According to r²SCAN, Ga on Si's site near the interface of SiO2 on the polar faces of GaN (3.5 Å into the amorphous SiO2 from interface 1, the Ga face, (0001), of GaN against SiO2, at a site bonded to 4 O) (remark: one site in one model; shallow levels aren't counted) has a most stable defect charge state with the Fermi energy at the valence-band maximum of GaN of 0.00 e and a lowest-energy charge state with the Fermi level at the GaN CBM of -1 e.